{"formula": "low-cristobalite SiO2(101) surface with 4.9 F per 100 Å²", "case": "etch step (*O)3SiF + HF(g) + NH3(g) → (*O)2SiF2 + *OH + NH3(g) (HF breaking the Si-O back bond, with NH3 as the proton's relay), supercell cross-section 1.63 nm²", "xc": "HSE06-D3(BJ)//r2SCAN+rVV10 with a CCSD(T) cluster correction", "remark": "r2SCAN+rVV10 missed its lab check on barriers; a higher saddle may lie on the way; the saddle covers only a later part of the step; the saddle covers only part of the step", "reverse activation barrier with respect to the adsorbed final state [eV]": 0.55}
{"formula": "near-interface Ga dangling bond backed by three N, SiO2 on the polar faces of Al0.25Ga0.75N", "case": "0.6 Å into the Al0.25Ga0.75N from interface 1, the metal face, (0001), of Al0.25Ga0.75N against SiO2, total charge 0, reaction: among the atoms of Ga• + HF, a step that breaks F-H and forms Al-F and O-H", "xc": "r2SCAN+rVV10", "remark": "one path at one site in one model; a more direct path may be much lower; an end point may not be fully relaxed; a doubtful saddle; no saddle lies above both ends; more than one step, with one saddle converged; the path dips below its end; not checked against measurements", "barrier height for the reverse reaction [eV]": 1.07}
{"formula": "H-terminated AlN(0001)-(2×2) with N adatoms", "case": "reaction GeH4(g) + H* → GeH3* + H2(g) (exchange with a surface group; the molecule's H atom bonds to the surface group's H atom, and the rest of the molecule stays on the surface) at a surface N adatom, periodic surface cell, 1.00 nm²", "xc": "rev-vdW-DF2//r2SCAN+rVV10", "remark": "not checked against measurements; the product isn't quite the equation's", "Eb,rev referenced to the adsorbed products [eV]": 0.31}
{"formula": "SiO2 on strained Si0.5Ge0.5(001), lattice-matched in-plane to Si", "case": "Si dangling bond (backed by two Si and one Ge, a centre of the Pb family) near the interface, 0.9 Å into the Si0.5Ge0.5 from interface 1, total charge 0, reaction: Si• + HF → Si-F + H", "xc": "r²SCAN", "remark": "one path at one site in one model; the released atom ends up bonded, not free; an end point may not be fully relaxed; more than one step, with one saddle converged; the path dips below its end; not checked against measurements", "barrier height for the reverse reaction [eV]": 1.38}